{"compound": "ScZrLiZn", "space_group": "P4mm", "method": "GGA-PBEsol", "frequency of the lowest Γ-point optical mode (negative values denote imaginary frequencies) [1/cm]": 123.1}
{"compound": "BaTa2O6", "space_group": "P-31m", "system": "-0.8% biaxial strain in the (0001) plane", "method": "GGA-PBEsol", "E(ε) − E(0) [meV atom⁻¹]": 1.858, "half-trace of the in-plane stress tensor (compression negative) [GPa]": -2.261}
{"compound": "zinc blende BeSe", "system": "+0.8% biaxial strain in the (110) plane", "method": "GFN1-xTB (tight binding)", "cell volume per atom [Å^3/atom]": 17.2}
{"compound": "MgZn2S3", "space_group": "P3m1", "method": "LDA (VWN)", "theoretical energy band gap [eV]": 2.11}
{"compound": "SnB2TiS6", "space_group": "R-3", "method": "HSE", "cell volume per atom [Å^3/atom]": 20.3}
{"compound": "ScAgCuIn", "space_group": "F-43m", "system": "+1% biaxial strain in the (001) plane", "method": "PET-OMat-S (machine-learned potential)", "E(ε) − E(0) [meV atom⁻¹]": 0.723, "half-trace of the in-plane stress tensor (compression negative) [GPa]": 0.659}
{"compound": "RbTlPdF3Br", "space_group": "Pm", "method": "r2SCAN+SOC", "remark": "doubtful", "me* [m_0]": 1.41}
{"compound": "Fr2Tl3InCl6", "space_group": "Amm2", "method": "r²SCAN", "enthalpy of formation [eV/atom]": -1.44}
{"compound": "Nb3AuN", "space_group": "Pm-3m", "method": "GGA-PBEsol", "remark": "without LO-TO splitting", "top zone-centre optical mode [1/cm]": 648}
{"compound": "HgSbP", "space_group": "Cm", "system": "-1.6% uniaxial strain along [010]", "method": "r2SCAN-L", "DOS near EF (about ±0.2 eV) [states/eV per atom]": 0.046}
{"compound": "KSbSe2", "space_group": "C2/c", "method": "r²SCAN", "me* [m_0]": 0.44}
{"compound": "CdHgZn3Se5", "space_group": "Imm2", "method": "r²SCAN", "cell parameter a [Å]": 4.121, "b lattice parameter [Å]": 4.121, "lattice parameter c [Å]": 29.61, "crystal density [g/cm³]": 5.969, "mean distance to the closest neighbouring atom [Å]": 2.503}
{"compound": "Tl2HSeBr", "space_group": "P21/m", "system": "-1.2% biaxial strain in the (001) plane", "method": "GGA-PBEsol", "remark": "without LO-TO splitting", "top zone-centre optical mode [1/cm]": 2208}
{"compound": "RbNaCa2P2", "space_group": "P4mm", "method": "PET-MAD-S 1.6 (machine-learned potential)", "elastic stiffness c11 [GPa]": 56.25, "elastic stiffness c12 [GPa]": 3.99, "elastic stiffness c13 [GPa]": 17.85, "elastic stiffness c33 [GPa]": 46.73, "elastic stiffness c44 [GPa]": -96.46}
{"compound": "Ba2Cd2Au4ZnAg", "space_group": "C222", "method": "MACE-MPA-0 (machine-learned potential)", "arithmetic mean of the Voigt and Reuss shear moduli [GPa]": 14.96, "polycrystalline Young's modulus (Hill) [GPa]": 40.66, "highest Γ-point phonon frequency of the simulation cell [1/cm]": 126.3, "alloy formation enthalpy from the I-4m2 parent compounds BaCdAu2Ag and BaCdAu2Zn [meV atom⁻¹]": -4.474, "ν_VRH": 0.359, "aggregate compressional wave velocity VP [km/s]": 2.677}
{"compound": "IrRhZnGa", "space_group": "F-43m", "method": "r2SCAN-L", "enthalpy of formation [eV/atom]": -0.50}
{"compound": "ordered BaTe0.2Se0.8", "space_group": "Immm", "method": "rev-vdW-DF2", "remark": "doubtful: it includes the strain energy of another functional's geometry", "enthalpy of formation [eV/atom]": -2.03}
{"compound": "CaAg2Ge2", "space_group": "I4/mmm", "method": "TM", "enthalpy of formation [eV/atom]": -0.32}
{"compound": "Ni3Sn", "space_group": "P63/mmc", "system": "+0.8% biaxial strain in the (10-10) plane", "method": "WC", "DOS near EF (about ±0.2 eV) [states/eV per atom]": 0.610}
{"compound": "Ag2AsS3", "space_group": "Imm2", "system": "-3% biaxial strain in the (100) plane", "method": "GGA-PBEsol", "remark": "without LO-TO splitting", "top zone-centre optical mode [1/cm]": 376}
{"compound": "IrPtAl2", "space_group": "Pmmm", "method": "GGA-PBEsol", "DOS near EF (about ±0.2 eV) [states/eV per atom]": 0.255, "mean Fermi speed [10⁵ m/s]": 8.642, "arithmetic mean of the Voigt and Reuss shear moduli [GPa]": 88.93, "polycrystalline Young's modulus (Hill) [GPa]": 235.6, "directionally averaged bare plasma frequency [eV]": 6.589, "orientationally averaged ρλ figure of merit [10⁻¹⁶ Ω m²]": 11.40}
{"compound": "CaLaAsTe", "space_group": "R3m", "method": "r²SCAN", "cell volume per atom [Å^3/atom]": 31.2}
{"compound": "Mg2Hg2Zn3Te7", "space_group": "R3m", "method": "r²SCAN", "remark": "without LO-TO splitting", "top zone-centre optical mode [1/cm]": 280}
{"compound": "ordered Mg0.4Cd0.2Hg0.2Zn0.2Se", "space_group": "Cm", "method": "SevenNet-l3i5 (machine-learned potential)", "arithmetic mean of the Voigt and Reuss shear moduli [GPa]": 16.41, "polycrystalline Young's modulus (Hill) [GPa]": 43.95, "ν_VRH": 0.339, "aggregate compressional wave velocity VP [km/s]": 3.694, "S-wave velocity of the polycrystalline material [km/s]": 1.823, "elastic Debye temperature θD [K]": 201.5}